| compound | space group | system | method | remark | substitution energy [eV] |
|---|---|---|---|---|---|
| hexagonal MgSn2 | No. 189 | In at the Mg position, substitution level 1/12 | SG4 | doubtful | 0.1 |
| monoclinic Ba2InSbSe5 | No. 4 | Br at the Se position (next to 1 In and 2 Sb), substitution level 1/20 | SevenNet-l3i5 (machine-learned potential) | - | -0.7 |